With DFT-r2SCAN, we obtain for Li on Si's site in 3C-SiC (F-43m) (charge -1, 2 unpaired electrons) (remark: rough, as its electronic state depends on the k-points) a dNN(Li–C) of 1.97 Å, a Li–C stretching force constant for the nearest C atom of 4.4 eV/Å², a Li–C distance to the 2nd nearest C atom of 2.02 Å, a radial Li–C force constant kr (2nd closest neighbouring C atom) of 2.7 eV/Å², a 3rd to 4th shortest Li–C interatomic distance of 2.14 Å and a spring constant for stretching between lithium and the 3rd to 4th closest carbon atoms of 2.1 eV/Å².
With RPBE//rev-vdW-DF2, we obtain for Al(CH3)2Cl on aluminum-terminated RuAl(100) with a pre-existing acetylacetonate (acac) coverage of 2.5 per nm² (1.61 nm² cell, acac: acetylacetonate) (remark: the same calculation in rev-vdW-DF2 missed its lab check on clean surfaces) an adsorbate binding energy (negative = attractive) of -0.14 eV.
With B3LYP-D4/C-PCM, we obtain for the aqueous cleavage of the Hf-O bond of Hf(OH)3-OHf(OH)3 (a cluster model of HfO2) by HF (6 further explicit waters, etchant at 1 mol/L, a path on which the metal first binds the new group) (remark: this method missed its lab check; the metal has fewer neighbors than in many solids, so may react far more easily than its film; the metal may hold too few waters; ωB97M-V's barriers on metals are below measured ones; forms with a further bridge, which can be much lower, were left out) a Gibbs energy change at 25 °C on going from the structure at the foot of the ωB97M-V barrier to the one at its top of 54.6 kJ/mol.
Calculations on (Zn, Si) co-doped layered hexagonal AlN with 16.7% Zn and 16.7% Si on the cation sites, layers held flat (in-plane lattice fixed to that of wurtzite (0001) at 0% biaxial strain, one Al32Zn8Si8N48 special quasirandom structure) with r2SCAN+rVV10 yield a mean atomic charge of Al from Bader analysis of 2.52 e, a mean atomic charge of Zn from Bader analysis of 1.14 e, a mean atomic charge of Si from Bader analysis of 3.16 e and a mean atomic charge of N from Bader analysis of -2.40 e.
Calculations on a Ti atom (in C9H24N3Ti; bonded to 3 N, and to O of the surface) of the adsorbed product of the step O-H* + Ti(NEtMe)4 → O-Ti(NEtMe)3* + HNEtMe on hydroxylated (001) surface of anatase TiO2 with 4.7 terminal OH groups per nm² (coverage 0.78 × 10¹⁴ cm⁻²) with r2SCAN on r2SCAN+rVV10 geometries (remark: the real surface's full reconstruction is left out; the product may have lower forms) yield a ground-state partial charge on Ti from Bader analysis of 2.03 e, a Bader charge on Ti in the core-hole state, including the charge of the hole of 1.77 e and an increase in the adsorbate's Bader electron population with the core hole (an overestimate of the charge transfer) of 0.18.
Calculations on the reaction YCl3(NH3)2* + 3 H* (on O) → Y vacancy holding 3 H + YCl3(NH3)2(g) at a top Y atom (originally bonded to 5 O) on bare bixbyite Y2O3(111) (1.94 nm² cell) with RPBE//r2SCAN+rVV10 (remark: not checked against measurements; a state may be metastable) yield a desorption energy (E_des) of the etch product of 2.98 eV.
Calculations on an O atom (bonded to 2 In and 2 Zn; 3.41 Å from the defect) at an O vacancy with one H 2.2 Å away (charge -1; as H on metal; the missing O was bonded to 2 In and 1 Zn; the metals nearest to the vacant site are Zn at 1.7 Å, In at 1.7 Å, In at 1.9 Å, Zn at 3.1 Å and Zn at 3.5 Å) in amorphous In-Zn-O with In:Zn = 1:1 with DFT-r2SCAN (remark: not checked against measurements; a learned potential made the glass; it may ionize in a larger cell; metals trap two of the electrons, and in HSE06 such forms are almost never as stable as charge +1; without the cell's charged background, about 0.2 eV higher per unit of positive charge; with the core hole its sign may differ) yield an O 1s BE shift (initial state only) vs. mean O BE of the defect-free film of -0.33 eV and an O 1s binding energy shift without final-state effects, relative to the same atom in the absence of the defect of -0.18 eV.
With harmonic transition-state theory on optB88-vdW//rev-vdW-DF2, we obtain for the reaction Cu(hfac)(cod)* → Cu(cyclo[CH2CH2CHCHCH2CHCHCH])(hfac)* + H* on Al-terminated θ-CuAl2(001) precovered with 21.9 Cu per nm² (1.83 nm² cell, cod: 1,5-cyclooctadiene, hfac: hexafluoroacetylacetonate) (remark: the same calculation in rev-vdW-DF2 missed its lab check on clean surfaces' barriers; the surface itself rearranges; the layer rearranges into a lower form than its reference; an adsorbed state may be short-lived; it may split as it lands; the barrier may be far too high, as the path may not begin at the reactant's lowest pose; counts from the reactant's rearranged layer; the top may be too high, as its layer is in a higher form than the reactant's; the layer is metastable; may be too fast, as any rise to the separated fragments isn't counted) a log10(kf/s⁻¹) at 200 °C of 1.2, a log10(kf/s⁻¹) at 300 °C of 3.2 and a log10(kf/s⁻¹) at 400 °C of 4.6.
Calculations on the surface reaction CH4_ads → CH3_ads + H_ads on single-crystal Ir(100) with optB88-vdW//rev-vdW-DF2 (remark: not checked against measurements) yield a reaction energy E_rxn, non-interacting separate adsorbates of -0.26 eV.
Calculations on Sn_Ga–Be_Ga in AsGa (charge 0, atom: Sn with 4 As at 2.60 to 2.61 Å, part of the defect) with DFT-r2SCAN yield a ground-state q_Bader(Sn) of 0.80 e.
With rev-vdW-DF2//r2SCAN+rVV10, we obtain for clean NiO(100) with adsorbed ZrCl4 (intact molecule, surface coverage 0.73 nm^-2) (remark: not checked against measurements; no Hubbard U) an electronic adsorption energy ΔE_ads, exothermic negative of -2.68 eV.
With DFT-r2SCAN, we obtain for an O atom (of a hydroxyl; neighbours Ga at 1.86 Å (which has 4 O), In at 2.32 Å (4 O); H at 0.989 Å; 0.99 Å from the defect) at interstitial H (charge -1; as a hydroxyl; nearest metals Ga at 2.4 Å, In at 2.6 Å, Ga at 2.7 Å, Ga at 2.9 Å and Ga at 2.9 Å) in amorphous In-Ga oxide (In:Ga = 1:5) (remark: not checked against measurements; a learned potential made the glass; metals trap two of the electrons, and in HSE06 such forms are almost never as stable as charge +1; without the cell's charged background, about 0.2 eV higher per unit of positive charge; with the core hole its sign may differ) an O 1s BE shift (initial state only) vs. mean O BE of the defect-free film of 0.48 eV and an O 1s binding energy shift without final-state effects, relative to the same atom in the absence of the defect of 0.59 eV.
Calculations on a Zn atom (bonded to 4 O; to 5 O without the defect; 3.80 Å from the defect) at an O vacancy (charge 0; the missing O was bonded to 1 Ga and 3 Zn; nearest metals Zn at 1.2 Å, Ga at 1.4 Å, Zn at 3.0 Å, Zn at 3.2 Å and Ga at 3.2 Å) in amorphous In-Ga-Zn oxide (In:Ga:Zn = 1:3:2) with DFT-r2SCAN (remark: not checked against measurements; a learned potential made the glass; includes a lasting rearrangement of the glass; with the core hole its sign may differ) yield a Zn 1s BE shift (initial state only) vs. mean Zn BE of the defect-free film of 0.13 eV and a Zn 1s binding energy shift without final-state effects, relative to the same atom in the absence of the defect of -0.01 eV.
Calculations on W_Zr in monoclinic O2Zr (P21/c) (charge +1, spin 1/2, about C1 symmetry, nucleus: Zr with 7 O at 2.04 to 2.27 Å, 3.33 Å from the atom with the most spin) with PBEsol on HSE06 geometries (remark: hardly checked against measurements for such a metal; the isotropic part is numerically unsure by about 3 MHz; the isotropic part lacks core polarization) yield a ⁹¹Zr isotropic hyperfine coupling constant of -5.86 MHz.
Calculations on the aqueous conversion of [FeI(H2O)5]⁺ (octahedral, quintet) to [FeI(H2O)4]⁺ (trigonal bipyramidal, quintet) (balanced by liquid water) with PBE0-D3(BJ)/SMD//B3LYP-D4 with no outer waters (remark: not checked against measurements) yield a standard Gibbs energy difference (products − reactants) at 25 °C of 5.7 kJ/mol.
With LDA on r2SCAN+rVV10 geometries, we obtain for a parallel-plate capacitor of wurtzite-type Al0.67Sc0.33N(0001) with both Mo(110) plates grounded (8 cation planes thick, ordered alloy with zigzag chains of the rarer cation, bcc Mo strained to fit the film, abrupt single-domain model, polarized from bottom to top, with one N vacancy in the layer of cation plane 7 from the bottom, one per 83 Å², neutral cell) (remark: not checked against measurements; includes a slide or shear of the stack) a ΔE_vac (ref. N2, 0 K, uncorrected) of 4.39 eV.
With PBE0-D3(BJ)//ωB97X-D3(BJ), we obtain for the gas-phase reaction Hf(N(CH3)2)3Cp + cyclo[NHSiH2NHSiH2] → Hf(NHSiH2NHSiH2(cyclo[CHCHCHCHCH]))(N(CH3)2)3 (second reactant: a molecular model of a silazane ring of two Si; surface modeled: silicon nitride) (remark: not checked against measurements; the new group bends back onto the metal, which a surface may not allow; a structure keeps a stray imaginary mode) an enthalpy of reaction at 298 K of -24.8 kJ/mol.
With DFT-HSE06, we obtain for Sc_Al–Li_Al in AlN (charge -1, spin 1/2, about Cs symmetry, nucleus: Al with 4 N at 1.85 to 1.91 Å, 1.85 Å from the atom with the most spin, mean of 2 alike) an aluminum-27 nuclear quadrupole coupling eQV_zz/h of 5.21 MHz, an EFG asymmetry parameter η of 0.50, a spin-up minus spin-down electron count in the atom's Voronoi cell of -0.002 electrons, a s-orbital spin population in the atom's PAW sphere of -0.003 electrons, a l = 1 component of the spin population in the atom's PAW sphere of -0.005 electrons and an atomic d spin population ρd (PAW sphere) of 0.004 electrons.
Calculations on the reaction CH3C(CH3)NH* → CH3C(CH3)N* + H* on Al-terminated Ni2Al3(10-11) with r2SCAN+rVV10//rev-vdW-DF2 (remark: not checked against measurements) yield a reaction energy E_rxn, non-interacting separate adsorbates of -0.18 eV.
With binary-encounter-Bethe (BEB) theory on G0W0 levels//ωB97X-D3(BJ), we obtain for gaseous CoCl2(PMe3) (name: dichloro(trimethylphosphine)cobalt) (remark: not checked against measurements) a total electron impact ionisation cross-section at 70 eV of 22.5 Å², a total electron impact ionisation cross-section at 100 eV of 22.1 Å², a total electron impact ionisation cross-section at 200 eV of 18.0 Å², a total electron impact ionisation cross-section at 500 eV of 10.8 Å² and a total electron impact ionisation cross-section at 1000 eV of 6.64 Å².
With RPBE//rev-vdW-DF2, we obtain for the bond scission N2H4(a) → NH2NH(a) + H(a) on Ru(10-15) with an ethylbenzene adlayer of 1.8 molecules/nm² (1.69 nm² cell, PhEt: ethylbenzene) (remark: the clean surface's cell may differ in width) a change in transition-state energy from the clean surface, with both energies relative to the gas of 0.41 eV.
Calculations on Si_Al–Mg_Al in sapphire (Al2O3) (charge +1, spin 1/2, about C1 symmetry, nucleus: Si with 6 O at 1.76 to 1.89 Å, part of the defect, 5.56 Å from the atom with the most spin) with DFT-HSE06 yield a spin-up minus spin-down electron count in the atom's Voronoi cell of 0.000 electrons.
Calculations on nitrogen on the oxygen site near the interface of SiO2 on polar-face Al0.25Ga0.75N (1.2 Å into amorphous SiO2 from interface 2 (N face, (000-1), of Al0.25Ga0.75N), site bonded to 2 Si) with DFT-HSE06 (remark: one site in one model; one charge is only metastable; includes a wider rearrangement of the stack; not converged with the cell's size; this method missed its lab check) yield a (+3/+2) charge transition level above the VBM of Al0.25Ga0.75N of -0.57 eV, a (+3/+2) charge transition level below the CBM of Al0.25Ga0.75N of 4.29 eV, a (+3/+2) charge transition level above the VBM of amorphous SiO2 of 0.29 eV and a thermodynamic transition level (+3/+2), energy below the conduction band minimum of amorphous SiO2 of 7.18 eV.
With optB88-vdW on rev-vdW-DF2 geometries, we obtain for an ordered monolayer of the thiol C11H25NS (R-SH → RS* + ½ H2, R = 11-aminoundecyl) on bare W(110) (3.54 molecules per nm², 1 per cell) (remark: not checked against measurements) a SAM formation energy per molecule vs the unfunctionalized surface and gas-phase precursor (negative if exothermic) of -3.67 eV.
With HISS, we obtain for Al_In with added F near the a-HfO2/a-In2O3 interface (0.3 Å into the a-In2O3 from interface 1) (remark: one site in one model; the passivant doesn't stay bonded at the defect; not checked against measurements) an energy required to remove the F atom to a free atom, with the Fermi level at midgap of amorphous In2O3 of 1.92 eV and an energy gain on capture of a free F atom (positive if bound), Fermi level at the a-In2O3 conduction band minimum of 3.40 eV.
With CCSD(T)//ωB97X-D3(BJ), we obtain for the gas-phase ligand exchange Ti(N(CH3)2)2Cl2 + BH3 → TiH(N(CH3)2)2Cl + BH2Cl (remark: not checked against measurements) an enthalpy of reaction at 298 K of 98.8 kJ/mol.
Calculations on an O atom (bonded to 1 Ga and 3 Zn; 3.46 Å from the defect) at an O vacancy holding one H (charge -1; as H on metal; the missing O was bonded to 1 Ga and 3 Zn; nearest metals Zn at 1.7 Å, Ga at 1.7 Å, Zn at 1.8 Å, Zn at 2.1 Å and Zn at 3.7 Å) in amorphous Ga-Zn-O with Ga:Zn = 1:1 with HSE06 on r2SCAN geometries (remark: such values missed their lab check; a learned potential made the glass; it may ionize in a larger cell; metals trap two of the electrons) yield a nuclear quadrupole coupling constant C_Q of ¹⁷O of -1.98 MHz.
Calculations on the reaction cyclo[CCCHCHCHCH]* → CCHCHCHCHC* on Si/Ti-terminated C54-TiSi2(131) (axes a < b < c) with optB88-vdW//rev-vdW-DF2 (remark: not checked against measurements) yield a reaction energy E_rxn, non-interacting separate adsorbates of 0.59 eV.
With ωB97M-V//r2SCAN+rVV10, we obtain for the etch step (*O)SiF3 + HF(g) + NH3(g) → *OH + NH3(g) + SiF4(g) (HF breaking the last Si-O back bond, with NH3 as the proton's relay; once the site has reacted with 1 HF) on amorphous SiO2 surface with an OH density of 4.1 nm⁻² (site with one Si atom initially bonded to three F (1.56, 1.57, 1.57 Å) and one O (1.59 Å), 1.45 nm² surface cell) (remark: not checked against measurements; one patch of a glass that a learned potential made; one site of one small amorphous model; the product is barely a minimum; the surface is metastable, as it has a lower form) a reaction energy from the separated reactants to the adsorbed products, before desorption of -0.99 eV.
With PBEsol on HSE06 geometries, we obtain for Pd_Ge in rutile GeO2 (charge -1, spin 1/2, about C2h symmetry, nucleus: O with 2 Ge at 1.84 to 1.87 Å and 1 Pd at 1.97 Å, 1.97 Å from the atom with the most spin, mean of 2 alike) an isotropic ¹⁷O HFCC of -18.4 MHz, a ¹⁷O anisotropic HFCC A_aniso (A∥ = A_iso + 2A_aniso) of -2.78 MHz, a ¹⁷O NQCC of 8.92 MHz and a spin-up minus spin-down electron count in the atom's Voronoi cell of 0.013 electrons.
With r2SCAN+rVV10, we obtain for a short-circuited NbN(111)/Al0.86B0.14N(0001)/NbN(111) capacitor with a wurtzite film and Nb-terminated electrodes (8-cation-plane film, zigzag-chain ordered alloy, rock-salt NbN electrodes strained in-plane to match the film, single domain, plane 1 at the interface that P points away from) (remark: not checked against measurements; an electrode reconstructed; an interface reacted) a DOS at the Fermi level in cation layer 7 of 0.0023 per eV per cation and a DOS at the Fermi level in cation layer 8 of 0.020 per eV per cation.
Calculations on Vac_Sc–Al_Sc in cubic O3Sc2 (Ia-3) (most stable geometry for each charge state) with DFT-HSE06 (remark: the pair may not be bound; not checked against measurements) yield a lowest diagonal component of the elastic dipole tensor in its principal axes, for charge state -3 and a Fermi level at the valence band edge (positive if it swells the crystal) of -0.7 eV, a P2 (principal elastic dipole components ordered P1 ≤ P2 ≤ P3, positive = expansive), q = -3, EF = E_VBM of 1.4 eV and a largest principal value of the elastic dipole tensor in charge state -3 with the Fermi level at the VBM (positive for lattice expansion) of 8.3 eV.